Crystal	Space group	Method	Remark	Result
ordered Zr$_{0.25}$Ti$_{0.75}$O$_{2}$	Cmmm	PBE	doubtful	average electron effective mass 0.96 m₀
Ag$_{9}$InBi$_{2}$	P$\bar{6}$m2	PET-OMAD-S (machine-learned potential)	-	isotropic shear modulus μ (Hill approximation) 17.04 GPa; Young's modulus (Voigt–Reuss–Hill average) 47.88 GPa; elastic modulus C$_{11}$ 109.9 GPa; elastic modulus C$_{12}$ 74.07 GPa; elastic modulus C$_{13}$ 64.85 GPa; elastic modulus C$_{33}$ 130.6 GPa